r2SCAN+rVV10 shifted to the HSE06 gap gives MnOSe (#62) a calculated absorption edge offset above Eg of 1.09 eV, a threshold energy for direct absorption of 10 per micrometer of 1.83 eV, an optical absorption coefficient for vertical transitions at a wavelength of 589 nm of 34 per μm and a photovoltaic efficiency limit of a 0.5 μm film from direct optical transitions of 5.2 %. r2SCAN meta-GGA gives the lithium europium nitride Li4EuN2 (#141) a n(Eu 5d) per atom summed over filled states of 1.4, a DOS-weighted average of E − EF over occupied Eu 5d states of -2.83 eV, a n(Eu 4f) per atom summed over filled states of 6.7, a DOS-weighted average of E − EF over occupied Eu 4f states of -0.27 eV, a n(N 2p) per atom summed over filled states of 4.5 and a DOS-weighted average of E − EF over occupied N 2p states of -2.70 eV. r2SCAN+rVV10 shifted to the HSE06 gap gives Rb2LaScSe4 (P2/m) a refractive index n for 589 nm light polarised normal to (001) of 2.36, an index of refraction along b at a wavelength of 589 nm of 2.56 and an index of refraction for a-polarized light (589 nm) of 2.58. r2SCAN meta-GGA gives HfMoCu (P4/nmm) a free-carrier plasma frequency of 4.69 eV, a Fermi velocity vF (rms) of 5.64 ×10⁵ m/s, a ρ·λ of 13.1 ×10⁻¹⁶ Ω m², a lowest Drude plasma frequency of 3.38 eV, a highest plasma frequency ωp in any direction of 5.22 eV and a ρ × λ (best axis) of 10.6 ×10⁻¹⁶ Ω m². r2SCAN meta-GGA gives MnCo2Ga3 intermetallic (#123) (remark: metallic, and in good metals electrons carry most of the heat) a B/G ratio of 2.02, a longitudinal sound velocity vL of 5.02 km s⁻¹, a vt of 2.74 km s⁻¹, an average speed of sound of 3.06 km s⁻¹, a Debye temp. of 393 K and a minimum lattice thermal conductivity κ_min of 1.1 W/(m K). r2SCAN+rVV10 shifted to the HSE06 gap predicts that the cesium thallium calcium chloride CsTlCaCl6 (#149) has a RI (long-wavelength limit) of 1.69, an electronic contribution to the dielectric constant of 2.86, a n(589 nm) of 1.73, a static electronic birefringence of 0.010, a Δn(589 nm) of 0.014 and a νd of 22. r2SCAN+rVV10 shifted to the HSE06 gap gives C8H12CdN8O4 (P21/c) a n (λ = 589 nm, E at 33° to a) of 1.64, an index of refraction along b at a wavelength of 589 nm of 1.77 and a refractive index at 20° from [001] at a wavelength of 589 nm of 2.06. r2SCAN meta-GGA gives SrAu2GaSn intermetallic (#119) an average Bader volume of Sr of 19.8 Å^3, an average Bader volume of Au of 28.3 Å^3, an average Bader volume of Ga of 18.4 Å^3 and an average Bader volume of Sn of 22.9 Å^3. r2SCAN+U gives the praseodymium cobalt platinum oxide Pr2CoPtO6 (#14) (remark: 4f levels left out; 4f moments left out) a dE_g/dP of 8.2 meV/GPa, a calculated hydrostatic deformation potential of the gap (dE_g/dlnV) of -1.44 eV, a calculated direct-gap volume deformation potential aV of -2.94 eV, a fractional change in magnetic moment per fractional change in volume of 0.09 and a hydrostatic bulk modulus of 176 GPa. r2SCAN meta-GGA gives the barium magnesium gallium silicide BaMgGa2Si (#44) an unscreened Drude ħω_p of 2.73 eV, an unscreened plasma energy (minimum over polarisation directions) of 2.21 eV, a lowest plasmon energy ħω_pl of 12.08 eV, a solar absorptivity of the opaque material of 46 %, a visible light transmittance of a 10 nm film of 20 % and a spectral width of the indefinite-permittivity range of 0.00 eV. r2SCAN meta-GGA gives Pr3GeO5(PO4) (#14) a mean atoms-in-molecules (AIM) charge on Pr of 2.30 e, a mean atoms-in-molecules (AIM) charge on Ge of 2.42 e, a mean atoms-in-molecules (AIM) charge on P of 3.88 e and a mean atoms-in-molecules (AIM) charge on O of -1.46 e. r2SCAN meta-GGA predicts that GaTa4Se8 (F-43m) has an ε2^inter(0.5 eV) of 3.1, an ε2^inter(0.75 eV) of 0.49, an ε2^inter(1 eV) of 11, an ε2^inter(1.25 eV) of 3.1, an ε2^inter(1.5 eV) of 0.89 and an ε2^inter(2 eV) of 8.6. r2SCAN meta-GGA predicts that Nb3Mn3Ge2Si (P-62m) has a cell volume per atom of 15.1 Å³ per atom. r2SCAN+U gives LiFeF6 (P42nm) a Vzz(Li) of 0.037 ×10²¹ V/m², a quadrupole asymmetry parameter for lithium of 0.80, a magnitude of the Li quadrupole coupling constant of 0.035 MHz, a highest Li NQR frequency of 0.019 MHz, a Vzz(Fe) of 0.43 ×10²¹ V/m² and a quadrupole asymmetry parameter for iron of 0.27. r2SCAN meta-GGA gives Mg2Ag5Ga4 intermetallic (#71) an ε2^inter(0.5 eV) of 82, an ε2^inter(0.75 eV) of 61, an ε2^inter(1 eV) of 49, an ε2^inter(1.25 eV) of 38, an ε2^inter(1.5 eV) of 24 and an ε2^inter(2 eV) of 23. r2SCAN meta-GGA gives Cu2RhO2(SeO4) (#15) an elastic tensor component C11 of 179 GPa, an elastic tensor component C12 of 103 GPa, an elastic tensor component C13 of 108 GPa, an elastic tensor component C22 of 223 GPa, an elastic tensor component C23 of 106 GPa and an elastic tensor component C33 of 273 GPa.